{"formula": "monoclinic Y8P3S4", "sg": "No. 12", "case": "neutral yttrium monovacancy (next to 2 P and 3 S), cell size N_atoms = 30", "xc": "r2SCAN", "average outward breathing displacement of the defect's nearest neighbours [Å]": 0.025, "maximum host-atom displacement Δr_max [Å]": 0.074}
{"formula": "monoclinic Rh2MnTeO8", "sg": "No. 10", "case": "neutral oxygen monovacancy (next to 2 Rh and 1 Te), cell size N_atoms = 24", "xc": "r2SCAN", "average outward breathing displacement of the defect's nearest neighbours [Å]": -0.098, "maximum host-atom displacement Δr_max [Å]": 0.193}